{"formula": "BaMg2P2", "sg": "P-3m1", "xc": "r²SCAN+rVV10", "magnetic moment per atom [Bohr magnetons per atom]": 0.00}
{"formula": "InGa2Al2Sb5", "sg": "R3m", "xc": "r²SCAN+rVV10", "magnetic moment per atom [Bohr magnetons per atom]": 0.00}
{"formula": "ZnNi(CN)4", "sg": "Cccm", "xc": "DFT (r2SCAN)", "magnetic moment per atom [Bohr magnetons per atom]": 0.00}
{"formula": "Cs2AgLaF6", "sg": "Fm-3m", "xc": "DFT (r2SCAN)", "magnetic moment per atom [Bohr magnetons per atom]": 0.00}
{"formula": "Zr2V12P7", "sg": "P-6", "xc": "DFT (PBEsol)", "magnetic moment per atom [Bohr magnetons per atom]": 0.00}
{"formula": "Ba2CaNbO5(OH)", "sg": "Cm", "xc": "DFT (r2SCAN)", "magnetic moment per atom [Bohr magnetons per atom]": 0.00}
{"formula": "Cs3PdH3", "sg": "P4/mmm", "xc": "r²SCAN+rVV10", "magnetic moment per atom [Bohr magnetons per atom]": 0.00}
{"formula": "CaPt3P", "sg": "P4/nmm", "xc": "DFT (PBEsol)", "magnetic moment per atom [Bohr magnetons per atom]": 0.00}
{"formula": "Ca3Hg4Te", "sg": "R-3m", "xc": "DFT (r2SCAN)", "magnetic moment per atom [Bohr magnetons per atom]": 0.00}
{"formula": "LaThN2Br", "sg": "I4mm", "xc": "r²SCAN+rVV10", "magnetic moment per atom [Bohr magnetons per atom]": 0.00}
{"formula": "YSCl", "sg": "Pmmn", "xc": "r²SCAN+rVV10", "magnetic moment per atom [Bohr magnetons per atom]": 0.00}
{"formula": "Tl2NiMnO6", "sg": "R-3", "xc": "r²SCAN+U", "magnetic moment per atom [Bohr magnetons per atom]": 0.50}
{"formula": "RbNbBr6", "sg": "I-4", "xc": "r²SCAN+rVV10", "magnetic moment per atom [Bohr magnetons per atom]": 0.00}
{"formula": "KAlS2", "sg": "I4/mcm", "xc": "DFT (r2SCAN)", "magnetic moment per atom [Bohr magnetons per atom]": 0.00}
{"formula": "half-Heusler MgCuSb", "xc": "hybrid DFT (HSE06)", "magnetic moment per atom [Bohr magnetons per atom]": 0.00}
{"formula": "Li2Rh2PdZn", "sg": "P4/mmm", "xc": "DFT (r2SCAN)", "magnetic moment per atom [Bohr magnetons per atom]": 0.00}
{"formula": "Tl6TeO12", "sg": "R-3", "xc": "DFT (r2SCAN)", "magnetic moment per atom [Bohr magnetons per atom]": 0.00}
{"formula": "Y3InSb4O16", "sg": "P2/c", "xc": "hybrid DFT (HSE06)", "magnetic moment per atom [Bohr magnetons per atom]": 0.00}
{"formula": "BaRhSi", "sg": "Pnma", "xc": "DFT (r2SCAN)", "magnetic moment per atom [Bohr magnetons per atom]": 0.00}
{"formula": "CsAg3Re4O16", "sg": "C2", "xc": "DFT (r2SCAN)", "magnetic moment per atom [Bohr magnetons per atom]": 0.00}
{"formula": "DyWN2", "sg": "P63/mmc", "xc": "DFT (r2SCAN)", "remark": "4f moments left out", "magnetic moment per atom [Bohr magnetons per atom]": 0.00}
{"formula": "SrGe2O", "sg": "P63mc", "xc": "DFT (r2SCAN)", "magnetic moment per atom [Bohr magnetons per atom]": 0.00}
{"formula": "YIn(BO3)2", "sg": "R-3", "xc": "r²SCAN+rVV10", "magnetic moment per atom [Bohr magnetons per atom]": 0.00}
{"formula": "Hg2SnSe4", "sg": "I-4", "xc": "optB86b-vdW", "magnetic moment per atom [Bohr magnetons per atom]": 0.00}
{"formula": "SrZn2O3", "sg": "Cmc21", "xc": "hybrid DFT (HSE06)", "magnetic moment per atom [Bohr magnetons per atom]": 0.00}
{"formula": "LiNdSb2", "sg": "P4/nmm", "xc": "r²SCAN+rVV10", "remark": "4f moments left out", "magnetic moment per atom [Bohr magnetons per atom]": 0.00}
{"formula": "Pd2Cu3Cd4In", "sg": "P4/mmm", "xc": "DFT (r2SCAN)", "magnetic moment per atom [Bohr magnetons per atom]": 0.00}
{"formula": "ZnGa2Se4", "sg": "P21/m", "xc": "r²SCAN+rVV10", "magnetic moment per atom [Bohr magnetons per atom]": 0.00}
{"formula": "BaMo2As2", "sg": "Cm", "xc": "r²SCAN+rVV10", "magnetic moment per atom [Bohr magnetons per atom]": 0.00}
{"formula": "MgZr2S4", "sg": "Fd-3m", "xc": "DFT (r2SCAN)", "magnetic moment per atom [Bohr magnetons per atom]": 0.00}
{"formula": "ZrHg3SiTe", "sg": "P4/nmm", "xc": "DFT (r2SCAN)", "magnetic moment per atom [Bohr magnetons per atom]": 0.00}
{"formula": "TaNb2Te4", "sg": "P21/m", "xc": "r²SCAN+rVV10", "magnetic moment per atom [Bohr magnetons per atom]": 0.00}